First-principles data

Compound; Symmetry; System; Functional; Remark; Result
hexagonal La2O3; P-3m1, trigonal; C_La defect, net spin 2 μB at charge +3 and 1 μB at charge +2; HSE06; "the same atoms are lower as another defect; such values missed their lab check"; "ħω_eff, charge state q = +3, along the +3/+2 configuration coordinate 22 meV; Franck–Condon shift dFC in charge state +2, from the geometry of charge state +3 1.21 eV; S (q = +2, from the q = +3 geometry) 41; ħω_eff, charge state q = +2, along the +3/+2 configuration coordinate 25 meV; emission linewidth at 0 K for electron capture by the +3 charge state 0.48 eV"
monoclinic HfO2; P21/c, monoclinic; (Ba_Hf + F_O) complex, on the O site with 3 Hf neighbours at a mean 2.08 Å, net spin 1 μB at charge 0 and 0 μB at charge -1; r²SCAN; "one charge is never the lowest (negative U); such values missed their lab check"; "ħω_eff, charge state q = 0, along the 0/-1 configuration coordinate 17 meV; Franck–Condon shift dFC in charge state -1, from the geometry of charge state 0 1.44 eV; S (q = -1, from the q = 0 geometry) 59; ħω_eff, charge state q = -1, along the 0/-1 configuration coordinate 21 meV; emission linewidth at 0 K for electron capture by the 0 charge state 0.52 eV"